Calculated properties

| Formula | Symmetry | System | Theory | Remark | Result |
|---|---|---|---|---|---|
| NaHSe | Ama2 | - | PET-MAD-S 1.6 (machine-learned potential) | - | bulk modulus 13 GPa |
| Al2Se5Zn2 | P-3m1 | - | rVV10 | - | lowest optical phonon at the zone centre (negative if imaginary) -84.85 cm⁻¹ |
| Sr2Au | Fm-3m | on the lattice of Ba2Au | OFR2 | - | density of states within about 0.2 eV of the Fermi level 1.068 states/eV per atom; mean Fermi velocity 3.488 10⁵ m/s |
| BeNNa | P6_3/mmc | - | HSE06 | - | calculated band gap 2.32 eV |
| BaMg2ZnGa | I4mm | - | AM05 | - | formation energy -0.21 eV/atom |
| Cu2InO2ScTe2 | P4mm | - | MS2 | - | density of states within about 0.2 eV of the Fermi level 0.242 states/eV per atom |
| Cu3In | I4/mmm | - | PET-MAD-S 1.6 (machine-learned potential) | without LO-TO splitting | highest zone-center phonon frequency 210 cm-1 |
| PdWP2 | P63/mmc | - | PET-OMat-S (machine-learned potential) | without LO-TO splitting | highest zone-center phonon frequency 358 cm-1 |